DFT results

O5SbTa (I4mm, no. 107) by MACE-MPA-0 (machine-learned potential) → volume per atom 19 Å³/atom
In4N5Y (Immm, no. 71) by PET-OMAD-S (machine-learned potential) → volume per atom 13 Å³/atom